Crystal  Case  Method  Remark  Frequency of the soft mode polarized along a [cm^-1]  Frequency of the soft mode polarized along b [cm^-1]  Polar soft-mode frequency ωSM along c [cm^-1]  Fraction of the a-axis ionic permittivity due to the soft mode  Δε_soft/ε_ion along b  Soft-mode share of the c-axis lattice permittivity
(Ga, Sb) co-doped rutile TiO2 with 1 Ga and 1 Sb on Ti sites in 8 formula units  Imm2 symmetry, lowest in energy of the configurations tested, relaxed at zero stress, axes as in ideal rutile (a ≤ b)  PBEsol  the same calculation in r2SCAN+rVV10 missed its lab check; the cell is polar, so this may be a frozen ferroelectric's response; undoped rutile TiO2 comes out much too soft  36  36  88  0.23  0.23  0.79
(Y, Ta) co-doped rutile TiO2 with 1 Y and 1 Ta on Ti sites in 8 formula units  lowest-energy config. found, stress = 0, SG Cm, ideal rutile axes, a ≤ b  r²SCAN+rVV10  this method missed its lab check; the cell is polar, so this may be a frozen ferroelectric's response; undoped rutile TiO2 comes out much too soft  26  26  91  0.37  0.37  0.48
TiO2 in its rutile form  (100) epi layer, fully strained to MoO2, sp. gr. C2, a, b, c directions of the ideal rutile cell  r²SCAN+rVV10  this method missed its lab check; r2SCAN+rVV10 missed a lab check of how strain shifts anatase's soft mode; undoped rutile TiO2 comes out much too soft  165  126  189  0.42  0.22  0.96
Hf-doped anatase TiO2 (1 Hf replacing Ti per 16 f.u.)  equilibrium P-4m2 lattice, parent anatase cell axes ordered so that a ≤ b  r²SCAN+rVV10  this method missed its lab check  236  236  327  0.65  0.65  0.36
anatase-phase TiO2 with 2 La substituted for Ti and 1 O atom removed in a cell of 8 formula units  most stable configuration found, fully relaxed cell, P1 symmetry, ideal anatase axes with a ≤ b  PBEsol  the same calculation in r2SCAN+rVV10 missed its lab check; the anatase cell is probably only metastable; the anatase cell is partly reconstructed  153  57  131  0.11  0.16  0.12
perovskite polymorph of AgTaO3  SG R-3c, σij = 0, pseudocubic a ≤ b ≤ c  LDA  the same calculation in r2SCAN+rVV10 missed its lab check; the soft mode is very sensitive to the pseudopotentials  52  52  52  0.13  0.13  0.43
rutile-structured TiO2 with Ta-for-Ti and N-for-O substitutions (1 and 1, respectively, per 16-f.u. supercell)  lowest-energy config. found, stress = 0, SG Cm, ideal rutile axes, a ≤ b  LDA  the same calculation in r2SCAN+rVV10 missed its lab check; functionals disagree on how polar it is; the cell is polar, so this may be a frozen ferroelectric's response; undoped rutile TiO2 comes out much too soft  57  57  74  0.28  0.28  0.41
rutile cell of 8 TiO2 formula units with 1 Ti replaced with Mg and 1 O atom removed  lowest-energy arrangement considered, -2% biaxial epitaxial strain, (110) film, space group Cm, No. 8, ideal rutile axes ordered a ≤ b  PBEsol  the same calculation in r2SCAN+rVV10 missed its lab check; for one orientation of the dopants; the cell is polar, so this may be a frozen ferroelectric's response; r2SCAN+rVV10 missed a lab check of how strain shifts anatase's soft mode; undoped rutile TiO2 comes out much too soft  87  87  158  0.39  0.39  0.17
Ca-doped SrTiO3 perovskite (5 Ca replacing Sr per 8 f.u.)  stress-free crystal modeled by one SQS with Pm symmetry, pseudocubic lattice constants a ≤ b ≤ c  r²SCAN+rVV10  this method missed its lab check; the perovskite cell's tilts and polarity may come from its cation order; the cell is polar, so this may be a frozen ferroelectric's response; omits the quantum motion that keeps real SrTiO3 non-polar  82  82  101  0.92  0.25  0.15
(Al, P) co-doped rutile TiO2 with 1 Al and 1 P on Ti sites in 8 formula units  most stable ordering identified (P1), optimized at zero stress, undistorted rutile axes labeled so that a ≤ b  LDA  the same calculation in r2SCAN+rVV10 missed its lab check; the cell is polar, so this may be a frozen ferroelectric's response; undoped rutile TiO2 comes out much too soft  103  137  153  0.11  0.13  0.20
anatase-type TiO2 with Ti-site co-doping by 1 In and 1 V per 8 formula units  lowest arrangement found, stress-free, space group Cmm2, the ideal anatase cell's axes a ≤ b  r²SCAN+rVV10  this method missed its lab check; the cell is polar, so this may be a frozen ferroelectric's response  64  241  348  0.53  0.62  0.32
perovskite BaZrO3  (001) film at 0% biaxial strain, space group I4/mcm, pseudocubic axes a ≤ b  r²SCAN+rVV10  this method missed its lab check; its symmetry isn't settled; r2SCAN+rVV10 missed a lab check of how strain shifts anatase's soft mode  112  112  114  0.53  0.52  0.51
anatase TiO2 co-doped with 1 Nd on Ti and 1 F on O sites per 8 formula units  most stable configuration found, fully relaxed cell, Cm symmetry, parent anatase axes a ≤ b  LDA  the same calculation in r2SCAN+rVV10 missed its lab check; the cell is polar, so this may be a frozen ferroelectric's response  271  42  308  0.34  0.20  0.12
Te-doped anatase TiO2 (1 Te replacing Ti per 8 f.u.)  stress-free, space group Cm, the ideal anatase cell's axes a ≤ b  r²SCAN+rVV10  this method missed its lab check; functionals disagree on whether it's polar; the cell is polar, so this may be a frozen ferroelectric's response  241  223  262  0.54  0.24  0.10
TiO2 in the anatase structure  (100) film at -1% biaxial strain, space group Imma, the ideal anatase cell's axes  PBEsol  the same calculation in r2SCAN+rVV10 missed its lab check; r2SCAN+rVV10 missed a lab check of how strain shifts anatase's soft mode  204  249  337  0.86  0.74  1
Ruddlesden-Popper Ba3Ti2O7  stress-free, space group Fmm2, the ideal Ruddlesden-Popper cell's axes a ≤ b  r²SCAN+rVV10  this method missed its lab check; functionals disagree on how polar it is; the cell is polar, so this may be a frozen ferroelectric's response  162  162  140  0.48  0.48  0.12
rutile cell of 8 TiO2 formula units with 1 Ti replaced with Mg and 1 O atom removed  lowest-energy configuration found, (110) film epitaxially strained to RuO2, space group P1, axes of the ideal rutile cell with a ≤ b  LDA  the same calculation in r2SCAN+rVV10 missed its lab check; for one orientation of the dopants; the cell is polar, so this may be a frozen ferroelectric's response; r2SCAN+rVV10 missed a lab check of how strain shifts anatase's soft mode; undoped rutile TiO2 comes out much too soft  44  44  44  0.20  0.15  0.31
perovskite SrTiO3 with 1 Ti vacancy and 2 O vacancies in 4 formula units  lowest arrangement found, stress-free, space group Cm, pseudocubic axes a ≤ b ≤ c  LDA  the same calculation in r2SCAN+rVV10 missed its lab check; functionals disagree on whether it's polar; the cell is polar, so this may be a frozen ferroelectric's response; omits the quantum motion that keeps real SrTiO3 non-polar  163  171  62  0.17  0.22  0.49
RP Sr2ZrO4  (001)-oriented film under 0% biaxial strain, space group P42/ncm, axes of the ideal Ruddlesden-Popper cell with a ≤ b  PBEsol  the same calculation in r2SCAN+rVV10 missed its lab check; r2SCAN+rVV10 missed a lab check of how strain shifts anatase's soft mode  136  136  168  0.24  0.24  0.33
SrTiO3 (perovskite, 4 f.u.) with 1 In-for-Ti and 1 Nb-for-Ti substitutions  most favorable arrangement found, cell and ions relaxed, space group P1, referred to pseudo-cubic axes a ≤ b ≤ c  LDA  the same calculation in r2SCAN+rVV10 missed its lab check; functionals disagree on how polar it is; the cell is polar, so this may be a frozen ferroelectric's response; omits the quantum motion that keeps real SrTiO3 non-polar  95  41  41  0.30  0.23  0.10
rutile cell of 8 TiO2 formula units with 2 Ti replaced with Al and 1 O atom removed  lowest-energy config. found, (101) film, ε_biaxial = +1%, SG P1, ideal rutile a, b, c axes  LDA  the same calculation in r2SCAN+rVV10 missed its lab check; r2SCAN+rVV10 missed a lab check of how strain shifts anatase's soft mode; undoped rutile TiO2 comes out much too soft  270  261  130  0.15  0.10  0.27
perovskite polymorph of PbHfO3  SG R3c, σij = 0, pseudocubic a ≤ b ≤ c  LDA  the same calculation in r2SCAN+rVV10 missed its lab check; the cell is polar, so this may be a frozen ferroelectric's response  58  58  58  0.22  0.22  0.30
Zr-doped anatase TiO2 (3 Zr replacing Ti per 8 f.u.)  one special quasirandom structure, stress-free, space group P2, axes of the ideal anatase cell ordered a ≤ b  r²SCAN+rVV10  this method missed its lab check; the cell is polar, so this may be a frozen ferroelectric's response  35  35  35  0.45  0.45  0.23
SrO/BaO superlattice (rock salt, (001) orientation)  2 cation planes alternating with 2, at zero stress, P4/nmm space group, pseudo-cubic axes ordered a ≤ b  r²SCAN+rVV10  this method missed its lab check  142  142  127  0.78  0.78  0.47